| Crystal | Symmetry | Functional | Calculated band gap [eV] |
|---|---|---|---|
| Ba3As2P | P-62m | HSE06 | 0.98 |